{"compound": "SnGeSeS", "space_group": "Cm, #8", "system": "2:2 superlattice", "method": "PBEsol", "mean distance from Se to its 6 nearest neighbours [Å]": 2.890, "mean distance from S to its 6 nearest neighbours [Å]": 2.858}
{"compound": "Pb3CdSe4", "space_group": "C2/m, #12", "method": "r2SCAN", "mean distance from Se to its 6 nearest neighbours [Å]": 3.033}